DFT results

DFT (PBEsol) run on C7 Si6 Ti1 (R3m), (0001) biaxial strain, ε = -0.75% finished: computed smallest direct gap = 1.381 eV